Simulation summary

r²SCAN on HSE06 geometries gives N_Ga in gallium mononitride (charge +3, spin 1/2, about Cs symmetry, nucleus: Ga with 4 N at 1.94 to 1.96 Å, 4.73 Å from the atom with the most spin, mean of 2 alike) (remark: the sign means little, as η is near 1) a ⁶⁹Ga quadrupole coupling constant of -4.22 MHz.